Calculated properties

Calculations on the (11-20) surface of BeHgS2 in R3m (7.5 Å film) with HSE12 yield an ionization potential of 6.64 eV.
Calculations on rhombohedral Zr2IrGa3 in No. 166 with DFT (PBEsol) yield a computed band gap of 0.00 eV.
With HSE06 hybrid DFT, we obtain for cubic Ag3InTiSe4 in No. 215 a volume of 29.1 Å³ per atom.
With r2SCAN meta-GGA, we obtain for the (100) surface of Ag2CdSiTe4 in I-42m (12.5 Å film) an electron affinity of 4.63 eV.
Calculations on a (100) slab of orthorhombic germanium(IV) sulfide in No. 43 (d_slab = 9.2 Å) with HSE06 hybrid DFT yield an ionization potential of 6.26 eV.
With BEEF-vdW, we obtain for the (10-10) surface of PdAuIn2 in P-3m1 (3.6 Å film) a computed band gap of 0.00 eV.
Calculations on neutral antisite In on the As sublattice (site 2 of 3) in orthorhombic In8N3As5 in No. 25 (relative to the pure elements, supercell of 32 atoms) with PET-OMat-S (machine-learned potential) yield a defect formation energy of 1.54 eV.
Calculations on the neutral Ta vacancy in tetragonal Zr2TaGe2 in No. 127 (relative to the pure elements, supercell of 40 atoms) with r2SCAN+D3(BJ) yield a defect formation energy of 2.61 eV.
Calculations on the neutral Eu vacancy in cubic EuHg in No. 221 (calculated in a cell of 32 atoms) with DFT (PBEsol) yield a mean outward shift of the defect site's first shell of neighbours of 0.031 Å and a largest shift of a host atom of 0.088 Å.
Calculations on a (001) slab of monoclinic La2PdAl2 in No. 12 (d_slab = 9.2 Å) with DFT (PBEsol) yield a density of states within about 0.2 eV of the Fermi level of 1.069 states/eV per atom.
Calculations on Ag-site Cd in cubic LaPt4Ag in No. 216 (on 1 of 4 sublattice sites) with r2SCAN-L yield a substitution energy of -0.63 eV.
With DFT (PBEsol), we obtain for tetragonal Fe3Pd4Ni in No. 139 a net moment of 1.38 μB per atom.
With HSE06 hybrid DFT, we obtain for Cd substituting for Ir in Ca4IrO6 in R-3c (1 in 4) (remark: doubtful: it includes the strain energy of another functional's geometry) a substitution energy of 1.82 eV.
With DFT (PBEsol), we obtain for a (010) slab of monoclinic Hf2Mo3Si4 in No. 14 (d_slab = 10.0 Å) a density of states within about 0.2 eV of the Fermi level of 0.549 states/eV per atom.
Calculations on the (100) surface of Sc2ZrAl5 in I4/mmm (4.1 Å film) with r2SCAN+D3(BJ)-ATM+SOC yield a work function of 3.84 eV.
Calculations on the (100) surface of Hf2In5 in P4/mbm (10.2 Å film) with WC yield a density of states within about 0.2 eV of the Fermi level of 0.733 states/eV per atom.
Calculations on Zn-site Ta in ilmenite-type zinc metasilicate in No. 148 (on 1 of 8 sublattice sites) with AM05 yield a net spin moment of the cell of 2.928 μB and a largest spin moment on one atom of 1.601 μB.
Calculations on C-site Si (next to 1 Al and 3 W) in trigonal WAlC2 in No. 156 (on 1 of 18 sublattice sites) with BLYP (remark: doubtful: it includes the strain energy of another functional's geometry) yield a substitution energy of 1.46 eV.
With PET-MAD-S 1.6 (machine-learned potential), we obtain for tetragonal Ti5Ru3 in No. 123 a lowest optical phonon at the zone centre (negative if imaginary) of 81.06 cm⁻¹.
Calculations on a (110) slab of monoclinic Ag2Cr2SnS6 in No. 12 (d_slab = 10.3 Å) with TASK yield a net moment of 0.55 μB per atom.
With PBEsol+D3(BJ), we obtain for neutral antisite Al on the Sb sublattice (site 2 of 2) in tetragonal Al5P2Sb3 in No. 119 (calculated in a cell of 50 atoms) a net spin moment of the cell of 1.993 μB and a largest spin moment on one atom of 0.515 μB.
With PET-MAD-S 1.6 (machine-learned potential), we obtain for trigonal Na9Ta2VTe12 in No. 156 an energy of formation of -0.80 eV per atom.
With vdW-DF2, we obtain for the (001) surface of NaLiTe in Pnma (8.3 Å film) a computed smallest direct gap of 2.104 eV.
Calculations on a (010) slab of monoclinic SrSbS2I in No. 11 (d_slab = 7.9 Å) with HISS yield a computed smallest direct gap of 2.922 eV.